| compound | symmetry | system | functional | remark | result | experiment |
|---|---|---|---|---|---|---|
| HfZrSi<sub>4</sub>C<sub>6</sub> | No. 8 | under biaxial strain of +2% in the (001) plane | GW (G0W0@r2SCAN) | - | computed band gap 1.04 eV | - |
| Ca5Bi2O2 | P4/mmm | +2.4% biaxial strain in the (001) plane | PBEsol+D3 | - | volume 23.9 Å³ per atom | - |
| Ba2Mg2Sb3 | C2/m | - | rMS-RPBEl | - | computed band gap 0.42 eV | - |
| CH<sub>4</sub>N<sub>2</sub>Te | No. 14 | - | rVV10 | - | formation energy -0.09 eV per atom | - |
| AgTlVF<sub>6</sub> (silver thallium vanadium fluoride) | No. 216 | -4.5% equibiaxial strain in (111), other strain components zero | PET-OMat-S (machine-learned potential) | - | energy relative to the unstrained cell 21.13 meV/atom; mean in-plane stress, positive in tension -4.642 GPa | - |
| intermetallic Mg<sub>5</sub>ZrTa<sub>3</sub> | No. 5 | - | r²SCAN | - | volume 20.6 Å³ per atom | - |
| intermetallic FeIr<sub>6</sub>Al | No. 123 | spin spiral, turn angle 120° | PBEsol | doubtful | magnetic moment 0.00 μB per atom | - |
| C<sub>34</sub>H<sub>20</sub>F<sub>4</sub>O<sub>2</sub> | No. 2 | - | rVV10 | - | lowest optical phonon at the zone centre (negative if imaginary) 53.13 cm⁻¹ | - |
| MgAuSb (magnesium gold antimonide) | No. 216 | - | r²SCAN | - | computed band gap 0.00 eV | - |
| diplatinum silicide | No. 194 | - | r²SCAN | - | formation energy -0.44 eV per atom | Pt2Si (I4/mmm): formation enthalpy = -213.4 kJ/mol, or -0.73719 eV/atom |
| C<sub>4</sub>H<sub>12</sub>CuN<sub>2</sub>O<sub>6</sub> | No. 15 | - | vdW-DF-C09 | - | magnetic moment 0.04 μB per atom | - |
| BaZrP2 | R-3m | - | SCAN+rVV10 | - | density of states within about 0.2 eV of the Fermi level 0.140 states/eV per atom | - |
| guanajuatite (bismuth selenide) | - | under biaxial strain of +0.75% in the (001) plane | PBEsol | - | electron effective mass 0.18 electron masses | unstrained Bi2Se3 (trigonal, R-3m): electron mass = 0.15 m_e (density-of-states) |
| Ba<sub>2</sub>TiSnO<sub>6</sub> (barium titanium tin oxide) | No. 123 | - | rigid-ion Morse (force field) | - | shear modulus (Hill average) 91.55 GPa; Young's modulus (Hill average) 230.1 GPa; elastic constant C11 246.7 GPa; elastic constant C12 109.7 GPa; elastic constant C13 113.5 GPa; elastic constant C33 253.3 GPa | - |
| C<sub>8</sub>H<sub>20</sub>Cu<sub>2</sub>I<sub>2</sub>N<sub>4</sub>S<sub>4</sub> | No. 2 | - | HSE06+D3 | - | longest distance from N to its first shell of neighbours 1.017 Å | - |
| CuAgSbO<sub>3</sub> | No. 7 | - | evGW@r2SCAN | - | computed band gap 2.43 eV | - |